First-principles data

pristine tantalum (110) substrate, surface Ta atom (bonded to H and 10 Ta, and to 2 C of the adsorbate; 0.1 Å above the adsorbate-free surface's top heavy atom; one of 2 alike) beside reacted GaEt3 (split into C2H5Ga (on Ta), C2H5 (on Ta), C2H4 (on Ta) and H (on Ta)), at a coverage of 0.81/nm² / r2SCAN on r2SCAN+rVV10 geometries (remark: other products may be lower) / ground-state partial charge on Ta from Bader analysis: 0.50 e / Ta Bader charge (core-hole state, incl. hole charge): -0.22 e / CLS_max − CLS_min for Ta 4f7/2 over like atoms (initial state): 0.14 eV